{"formula": "ScMgNi5", "sg": "R3m", "xc": "DFT (r2SCAN)", "formation energy [eV/atom]": -0.29}
{"formula": "Na2TiO2S", "sg": "Cmcm", "xc": "r²SCAN+rVV10", "density [g/cm³]": 2.66, "energy above competing phases [meV/atom]": 79, "cohesive energy [eV/atom]": 4.92}